DFT results

According to PBE0-D3(BJ), the gas-phase reaction In(SiH3)Cl2 → InCl2 + SiH3 has a length of the In-Si bond to the dissociating ligand before dissociation of 2.555 Å, a summed Wiberg-Mayer bond order to the departing ligand of 0.92, a k_rel (relaxed force constant) of the bond undergoing dissociation of 126 N/m, a Q_Bader(L), L = leaving ligand, reactant geometry of 0.07 e and a D_e to unrelaxed fragments of 258 kJ/mol.